| Formula | Space group | Theory | Computed lowest direct bandgap [eV] |
|---|---|---|---|
| In8TeSeS6 | Cm | HSE06@PBE | 2.103 |
| In3Al2As4P | R3m, rhombohedral | DFT (PBE) | 0.236 |